Simulation summary

When an O atom (bonded to 1 In and 2 Ga; 2.71 Å from the defect) at an O vacancy holding two H (charge 0; as two H on metals; the missing O was bonded to 1 In and 3 Ga; nearest metals Ga at 2.1 Å, Ga at 2.1 Å, In at 2.3 Å, Ga at 2.8 Å and In at 3.5 Å) in non-crystalline In-Ga oxide of metal composition In:Ga = 1:5 is calculated with r²SCAN (remark: such values missed their lab check; a learned potential made the glass), the ¹⁷O quadrupolar coupling constant C_Q is 6.11 MHz and the asymmetry parameter of the nuclear quadrupole interaction is 0.10.
We ran LAK on r2SCAN geometries on an O atom (bonded to 3 In and 1 Ga at 1.99 to 2.28 Å) in amorphous In-Ga-Zn oxide (In:Ga:Zn = 3:1:1) (defect-free, quenched sample 2) (remark: such values missed their lab check; a learned potential made the glass) and found that its ¹⁷O quadrupolar coupling constant C_Q is 1.87 MHz.
When an O atom (bonded to 2 In and 1 Ga; 3.40 Å from the defect) at an O vacancy holding one H (charge +1; as H on metal; the missing O was bonded to 2 In and 1 Ga; nearest metals In at 2.1 Å, In at 2.1 Å, Ga at 2.8 Å, Zn at 3.7 Å and Ga at 3.9 Å) in amorphous phase of In-Ga-Zn-O with 2:1:1 cation stoichiometry is calculated with LAK on r2SCAN geometries (remark: such values missed their lab check; a learned potential made the glass; includes a lasting rearrangement of the glass), the ¹⁷O quadrupolar coupling constant C_Q is 4.35 MHz.
When an O atom (bonded to 1 In and 3 Zn; 2.51 Å from the defect) at interstitial H (charge -1; as H on metal; nearest metals Zn at 1.7 Å, Zn at 1.7 Å, Zn at 1.8 Å, In at 2.9 Å and Zn at 3.3 Å) in amorphous phase of In-Ga-Zn-O with 5:1:6 cation stoichiometry is calculated with LAK on r2SCAN geometries (remark: such values missed their lab check; a learned potential made the glass; usually not the lowest form at this charge; includes a lasting rearrangement of the glass), the ¹⁷O quadrupolar coupling constant C_Q is 2.61 MHz.